DFT results

HfO8Si2Ti [Imm2] | DFT (PBEsol) | orientationally averaged effective hole mass (harmonic average) 1.649 m_0
Janus SnSSe [P3m1], sheet, 4 layers | PBEsol+D3(BJ) (remark: doubtful: the gap is so narrow that the bands may be inverted) | orientationally averaged effective hole mass (harmonic average) 0.411 m_0